Calculated properties

1. bare MgO(100), surface Mg atom (bonded to 5 O; 2.2 Å below the adsorbate-free surface's top heavy atom) beside the adsorbed product of the step Si2Cl6 → SiCl3* + SiCl3* (SiCl3 = trichlorosilyl), coverage 0.71 per nm²: r2SCAN ΔSCF on r2SCAN+rVV10 geometries (remark: its lab check passed, but had no case like this; the product may have lower forms) binding energy offset of the magnesium 2p3/2 photoemission peak from the substrate's own peak 0.50 eV, initial-state term of ΔE_B(Mg 2p3/2) relative to the substrate line 0.53 eV, Mg 2p3/2 XPS shift due to final-state effects, measured from the substrate's own peak -0.03 eV